Calculated properties

w-aluminum nitride, (Ca$_{Al}$ + Zr$_{Al}$) complex, charge -1, spin 1/2, about Cs symmetry, nucleus: Al with 4 N at 1.87 to 1.92 Å, 3.0 Å from the atom with the most spin; hybrid DFT (HSE06) (remark: the isotropic part lacks core polarization); principal ²⁷Al hyperfine value (smallest in size) 32.2 MHz; principal ²⁷Al hyperfine value (middle in size) 32.9 MHz; principal ²⁷Al hyperfine value (largest in size) 34.4 MHz
α-aluminum oxide (R-3c, No. 167), Mo$_{Al}$, charge +2, spin 1/2, about C1 symmetry, nucleus: Al with 6 O at 1.83 to 2.00 Å, 3.58 Å from the atom with the most spin; hybrid DFT (HSE06) (remark: the isotropic part lacks core polarization); principal ²⁷Al hyperfine value (smallest in size) 10.3 MHz; principal ²⁷Al hyperfine value (middle in size) 10.5 MHz; principal ²⁷Al hyperfine value (largest in size) 14.8 MHz